Computed values

| compound | space group | system | theory | remark | result | experimental value |
|---|---|---|---|---|---|---|
| MoPt₅ | P6̄2m, #189 | - | DFT (LDA) | - | calculated VBM–CBM gap 0.0 eV | - |
| Ni₇Ge | Fm3̄m, #225 | biaxial ε∥ = +3.6%, (001) plane | MS1 | - | electronic density of states near the Fermi level (within about 0.2 eV) 0.852 states/eV per atom; electron spin polarization in an energy window around EF -56.49 %; largest on-site spin moment 0.939 μB | - |
| BaB2SiSe6 | P1 | - | DFT-HSE06 | - | calculated VBM–CBM gap 3.1 eV | - |
| Sc₂ZrAg₃ | P4/mmm, #123 | - | DFT (LDA) | - | heat of formation -0.2 eV atom⁻¹ | - |
| Mg2Zn3CdSe6 | P1 | - | PET-OMat-S (machine-learned potential) | - | bulk modulus B 49 GPa | - |
| NbRhNi | I4mm, #107 | at the lattice parameters of NbRhAu | DFT-r2SCAN | - | in-plane ρλ product 12.74 10⁻¹⁶ Ω m²; product of resistivity and electron mean free path along the c direction 24.14 10⁻¹⁶ Ω m² | - |
| ScMo₅ | C2/m, #12 | - | MACE-MPA-0 (machine-learned potential) | without LO-TO splitting | maximum zone-center phonon frequency (no LO-TO splitting) 268 cm^-1 | - |
| ScTaO₄ | I4̄m2, #119 | - | DFT-HSE06 | - | calculated Eg^dir 4.574 eV | - |
| MgZn2In2O6 | R3m | +2% biaxial strain in the (11-20) plane, other dimensions held | DFT-PBEsol | - | lowest zone-centre optic mode frequency (negative when imaginary) 55.06 cm^-1 | - |
| AuIn | P4/nmm, #129 | - | optB88-vdW | - | calculated VBM–CBM gap 0.0 eV | AuIn (phase not stated): band gap = 0 eV (a metal, no gap) |
| Ge₃Sn₃Se₂Te₄ | C2/m, #12 | - | DFT-PBEsol | - | lowest zone-centre optic mode frequency (negative when imaginary) -47.20 cm^-1 | - |
| SrLuZn₂Si₂ | P3̄m1, #164 | - | DFT-HSE06 | - | calculated VBM–CBM gap 0.0 eV | - |
| BaZnSi₃ | I4mm, #107 | - | r2SCAN+SOC | - | heat of formation -0.2 eV atom⁻¹ | - |
| GaPGeS | P3m1, #156 | - | r2SCAN+D3(BJ) | - | max. Γ phonon freq. (computed cell) 382.4 cm^-1 | - |
| NaSr₂CsCl₆ | R3, #146 | - | DFT-PBEsol | - | electron effective mass m* 0.43 m_0 | - |
| Fr₂LuAgI₃Br₃ | Fmm2, #42 | - | DFT (LDA) | doubtful: it includes the strain energy of another functional's geometry | ΔH_mix relative to Fr₂LuAgBr₆ (Fm3̄m) and Fr₂LuAgI₆ (Fm3̄m) 7.859 meV per atom | - |
| La₂Rh₃Ge | R3̄m, #166 | under biaxial strain of -4.5% in the (0001) plane, other dimensions fixed | DFT-HSE06 | without LO-TO splitting | maximum zone-center phonon frequency (no LO-TO splitting) 305 cm^-1 | - |
| BaIn₂PbO₆ | R3̄, #148 | - | DFT-PBEsol | without LO-TO splitting | maximum zone-center phonon frequency (no LO-TO splitting) 497 cm^-1 | - |
| Y₂CuZnBi₂O₂ | P4̄m2, #115 | - | DFT-r2SCAN | - | heat of formation -1.8 eV atom⁻¹ | - |
| NaSnGaF₆ | P3, #143 | - | DFT-HSE06 | doubtful: it includes the strain energy of another functional's geometry | heat of formation -2.6 eV atom⁻¹ | - |
| Be₂Zn₂STe₃ | Pm, #6 | - | DFT-r2SCAN | - | density ρ 5.031 g/cm³; mean nearest-neighbor separation 2.336 angstrom; lattice constant a 6.972 angstrom; length of lattice vector b 4.045 angstrom; cell parameter along the c axis 6.995 angstrom; β (conventional cell) 109.4 degrees | - |
| HfNb₂O₇ | Pa3̄, #205 | - | HISS | - | calculated VBM–CBM gap 6.1 eV | - |
| Au₃Sn₆BiSb₂ | C2/m, #12 | uniaxially strained by -0.75% along [001] | DFT-HSE06 | - | electronic density of states near the Fermi level (within about 0.4 eV) 0.395 states/eV per atom; energy relative to the unstrained structure 0.153 meV per atom; uniaxial normal stress (compression negative) -0.362 GPa | - |
| YCuOTe | P4/nmm, #129 | - | DFT-HSE06 | - | heat of formation -2.0 eV atom⁻¹ | - |
| SrNiAuZn₂ | Cmcm, #63 | - | DFT-r2SCAN | - | average volume per atom 19 Å^3/atom | - |
| PbB₂SnO₆ | R3̄, #148 | uniaxially strained by +1% along [0001] | LAK | - | average volume per atom 12 Å^3/atom | - |
| CsAsF₄ | C2, #5 | - | DFT-HSE06 | - | calculated VBM–CBM gap 6.2 eV | - |
| Hf3Co | P4/mmm | - | DFT-PBEsol | doubtful | electronic density of states near the Fermi level (within about 0.2 eV) 1.079 states/eV per atom | - |
| MgCd₃S₃Se | P3m1, #156 | at 2 GPa | SCAN | - | average volume per atom 25 Å^3/atom | - |
| FeGa₂Si | P6₃/mmc, #194 | - | DFT-HSE06 | - | heat of formation 0.2 eV atom⁻¹ | - |
| Sr₂PdPtPb₆ | Amm2, #38 | - | BEEF-vdW | - | electronic density of states near the Fermi level (within about 0.2 eV) 0.423 states/eV per atom | - |
| ScAl₂CNO | R3̄m, #166 | uniaxially strained by -1.5% along [112̄0] | DFT-HSE06 | - | calculated Eg^dir 1.731 eV; energy relative to the unstrained structure 2.773 meV per atom; uniaxial normal stress (compression negative) -5.417 GPa | - |